At the MVS level, Ga₃BP₄ (I4̄2m, no. 121) shows a directionally averaged hole effective mass (harmonic mean) of 0.279 m_0. At the PBEsol+DMFT level, the Fe-Co compound FeCo (R3̄m, no. 166) (on the lattice of FePt) shows a largest lasting magnetic moment of any d shell in the paramagnetic regime of 2.541 μ_B and a maximum instantaneous local moment of a d shell of 2.781 μ_B. At the MACE-MPA-0 (machine-learned potential) level, zinc lanthanum lead oxide (ZnLa₂PbO₆) (R3̄, no. 148) shows an average volume per atom of 14.2 A^3/atom. At the r2SCAN+D3(BJ)-ATM level, Zn₂P₂O₇ (P2₁/c, no. 14) shows a calculated bandgap energy of 4.60 eV. At the GGA-PBEsol level, Zr₂V₂C₃N (R3̄m, no. 166) (on the lattice of Ti2V2C3N) shows a DOS within ~0.2 eV of EF of 0.381 states/eV per atom, a Hill-averaged shear modulus GH of 234.4 GPa, a VRH-averaged elastic modulus E of 603.5 GPa, a stiffness matrix element C11 of 757.0 GPa, a stiffness matrix element C12 of 250.6 GPa and a stiffness matrix element C13 of 392.7 GPa. According to RPA@r2SCAN, LiFeN (Pmn21) (remark: doubtful: it includes the strain energy of another functional's geometry) has a formation energy of -0.26 eV atom⁻¹. At the LDA (VWN) level, titanium antimonide (TiSb) (P2₁3, no. 198) shows a calculated bandgap energy of 0.00 eV. According to r²SCAN, In₂BP₂As (Cm, no. 8) has an isotropic aggregate VS of 3.001 km/s and a Debye temperature ΘD from the average sound velocity of 360.0 K. At the PET-MAD-S 1.6 (machine-learned potential) level, the Mg-Zr-Zn compound MgZrZn (P4/nmm, no. 129) (remark: doubtful: it relaxed to a cell whose proportions differ from the given one's by over 8%) shows a stiffness matrix element C44 of 57.70 GPa, a Poisson's ratio (Hill) of 0.284, a longitudinal wave velocity of the polycrystalline aggregate of 4.589 km/s, an isotropic aggregate VS of 2.520 km/s and a Debye temperature ΘD from the average sound velocity of 309.9 K. According to LDA (VWN), the Ti-Co compound TiCo (Pm3̄m, no. 221) (-3.6% uniaxial strain along [111]) (remark: doubtful) has a max. atomic spin moment ms of 0.000 μ_B. At the HSE06@PBE level, ordered Ga₀.₅Al₀.₅N (Cm, no. 8) (-0.75% biaxial strain in the (100) plane) shows a calculated bandgap energy of 4.40 eV. At the GGA-PBEsol level, the Mn-Fe-Co-Ni compound MnFeCoNi (I4̄m2, no. 119) shows a formation energy of 0.02 eV atom⁻¹. According to GGA-PBEsol, ordered SnSe₀.₂Te₀.₈ (R3̄m, no. 166) has a density of 6.534 g/cc, an average distance from each atom to its closest neighbor of 3.095 angstrom, an a-axis lattice constant of 4.402 angstrom, a c of 53.73 angstrom and a mean bond length between the Se site and its 6 nearest neighbours of 2.999 angstrom. At the WC level, iron aluminum silicide (Fe₆AlSi) (P4/mmm, no. 123) shows a DOS within ~0.2 eV of EF of 0.564 states/eV per atom, a spin polarisation in the vicinity of the Fermi level of -53.14 % and a max. atomic spin moment ms of 2.331 μ_B. According to r2SCAN+D3(BJ), Sc₂Si₄O₁₁ (P1̄, no. 2) has a calculated min. direct gap of 4.731 eV. At the HSE level, iron aluminum indium silicide (Fe₃AlInSi₃) (P1̄, no. 2) (-1% biaxial strain in the (001) plane) shows an a-axis lattice constant of 4.521 angstrom, a lattice parameter b of 6.348 angstrom, a c of 7.646 angstrom, a density of 6.586 g/cc, an average distance from each atom to its closest neighbor of 2.296 angstrom and a shortest Fe–neighbor distance in the first coordination shell of 2.204 angstrom.